Computed values

A silicon substitutional on magnesium (Si<sub>Mg</sub>) in ilmenite magnesium titanate (1 out of 8) was studied in DFT-PBEsol, where its total spin magnetic moment of the cell equals 2 μ_B and its max. atomic spin moment m<sub>s</sub> equals 0.216 μ_B.